formula & system & method & remark & result \\
\hline
non-crystalline HfO$_2$ with 6.7 surface OH groups per square nanometer & reaction C6H6N* + H2O → aniline + OH* at a full inhibitor layer of aniline (bound by aniline + OH* → C6H6N* + H2O; 4.2 per nm²), simulation cell cross-section 1.19 nm² & r2SCAN+rVV10 & this method missed its lab check on layers' densities and losses; a higher saddle may lie on the way; one patch of a glass that a learned potential made & activation barrier (from the adsorbed state) 0.67 eV; transition-state energy (relative to the separated reactants) -0.38 eV \\
2×1-reconstructed Si(100) with both atoms of each dimer terminated by one H apiece & reaction SnCl4 → SnCl3* + Cl*, simulation cell cross-section 1.18 nm² & optB88-vdW//r2SCAN+rVV10 & r2SCAN+rVV10 missed its lab check on barriers; an approximate top, which may be no true saddle & activation barrier (from the adsorbed state) 1.15 eV; transition-state energy (relative to the separated reactants) 0.64 eV \\
non-crystalline SiO$_2$ with 4.1 surface OH groups per square nanometer & reaction AlHMe2 → AlC2H6* + H* (AlHMe2 = hydridodimethylaluminium), simulation cell cross-section 1.45 nm² & optB88-vdW//r2SCAN+rVV10 & r2SCAN+rVV10 missed its lab check on barriers; one patch of a glass that a learned potential made; the slab has a lower form & activation barrier (from the adsorbed state) 1.11 eV; transition-state energy (relative to the separated reactants) -0.18 eV \\
clean (100) surface of TiN & reaction C2H5S* → C2H5* + S* at a full inhibitor layer of diethyl disulfide (bound by Et2S2 → 2 C2H5S*; 2.8 per nm²), simulation cell cross-section 1.78 nm² & optB88-vdW//r2SCAN+rVV10 & r2SCAN+rVV10 missed its lab check on layers' densities and losses; a lower path may exist & activation barrier 1.90 eV \\
β-Si3N4(0001) with 6.0 OH and 6.0 NH per nm², carrying the product of Ru(chd)(CO)3 → Ru(chd)(CO)2* + CO & reaction Ru(chd)(CO)2* + H2 → Ru(chd)(CO)2(H2) (which leaves the surface), simulation cell cross-section 1.50 nm² & optB88-vdW//r2SCAN+rVV10 & not checked against measurements; the reference surface relaxed to a lower form; the slab has a lower form & activation barrier (from the adsorbed state) 0.43 eV; transition-state energy (relative to the separated reactants) 0.33 eV; reaction energy (from the separated reactants to the adsorbed products) -0.14 eV; reaction energy (from the separated reactants to the separated products) 0.51 eV; desorption energy of the gaseous product 0.65 eV \\
bare Ru(0001) surface & reaction Ru(dmpd)2 → C14H21Ru* + H* (by C-H scission; Ru(dmpd)2 = bis(2,4-dimethylpentadienyl)ruthenium) at a full inhibitor layer of (dimethylamino)trimethylsilane (bound by SiMe3(NMe2) → SiC5H14N* + ½ H2; 1.9 per nm²), simulation cell cross-section 1.57 nm² & r2SCAN+rVV10 & not checked against measurements; an unconfirmed saddle; the inhibitors move aside, over an unknown barrier & activation barrier (from the adsorbed state) 1.27 eV \\
bare Cu(111) & reaction C6H9* + H2O → BuCCH + OH* at a full inhibitor layer of 1-hexyne (bound by BuCCH → C6H9* + ½ H2; 6.1 per nm²), 1.48 nm² cell & r2SCAN+rVV10 & this method missed its lab check on layers' densities and losses; includes a rearrangement of the surface & activation barrier (from the adsorbed state) 0.72 eV \\